First-principles data

Nb1 O3 Sr1 (100) surface (Imma, orthorhombic)
functional: DFT (r2SCAN)
WF: 3.57 eV

Fe2 Pd1 (101) surface (Immm, orthorhombic)
functional: DFT (r2SCAN)
WF: 4.09 eV

Fe3Be2Si3 (P4/mmm), (110) surface, no spin
functional: DFT (PBEsol)
WF: 4.89 eV

C1 Mo2 Tc2 (01-18) surface (R-3m, rhombohedral)
functional: DFT (r2SCAN)
WF: 4.32 eV

Hf1 Si2 (311) surface (Fddd, orthorhombic)
functional: DFT (r2SCAN)
WF: 4.06 eV
measured: Hf1 Si2 (Cmcm): work function = 4.51 eV (298 K)

Li1 O9 Sr6 Y2 (2-1-12) surface (P-31m, trigonal)
functional: DFT (r2SCAN)
WF: 2.94 eV

TaWReBe (F-43m), (110) surface
functional: DFT (r2SCAN)
WF: 4.11 eV

Al3 Hf2 Ir1 (10-10) surface (P6_3/mmc, hexagonal)
functional: DFT (PBEsol)
WF: 3.87 eV

N2 Nb1 Zr3 (010) surface (Amm2, orthorhombic)
functional: DFT (PBEsol)
WF: 3.45 eV

Ca2 S3 Y1 (10-12) surface (P-3m1, trigonal)
functional: r2SCAN+rVV10
WF: 2.14 eV

N14 Sc9 Ti4 (03-1) surface (P-1, triclinic)
functional: DFT (r2SCAN)
WF: 2.90 eV

Al1 Os2 Ti1 (211) surface (Fm-3m, cubic)
functional: DFT (r2SCAN)
WF: 4.48 eV

Li1 Te3 (310) surface (Im-3m, cubic)
functional: r2SCAN+rVV10
WF: 4.73 eV

Bi1 Sc1 Se2 (01-12) surface (R-3m, rhombohedral)
functional: r2SCAN+rVV10
WF: 4.46 eV

Ca1 Ni2 O4 (301) surface (Pnma, orthorhombic)
functional: DFT (r2SCAN)
WF: 5.20 eV

P2 S1 Sc3 (130) surface (Immm, orthorhombic)
functional: DFT (r2SCAN)
WF: 3.40 eV

B1 Ir2 (100) surface (P4_2/mnm, tetragonal)
functional: DFT (r2SCAN)
WF: 5.24 eV

Ga1 Pt5 Zn4 (100) surface (Pmmm, orthorhombic)
functional: DFT (r2SCAN)
WF: 4.55 eV

Pb3 Sc1 (221) surface (Pm-3m, cubic)
functional: DFT (r2SCAN)
WF: 3.82 eV

Ba1 Pt2 S3 (103) surface (P4_12_12, tetragonal)
functional: DFT (r2SCAN)
WF: 4.61 eV

Ca3 O4 Y1 (01-15) surface (R-3m, rhombohedral)
functional: DFT (r2SCAN)
WF: 2.49 eV

Fe2Ni (I4/mmm), (105) surface
functional: DFT (r2SCAN)
WF: 4.33 eV

YRhC (P42/mmc), (001) surface
functional: DFT (r2SCAN)
WF: 4.45 eV

CsIn2SbAs (Pnma), (100) surface
functional: r2SCAN+rVV10
WF: 3.15 eV